orthorhombic Mg14NiSn in Amm2, neutral missing Mg atom (site 1 of 7), 32-atom cell / r2SCAN / D(E) averaged from about 0.4 eV below to about 0.4 eV above EF: 0.380 states/eV per atom
tetragonal Hf4VC5(110) surface in I4/mmm, 9.1 Å film / r2SCAN / surface energy σ: 1.57 J/m²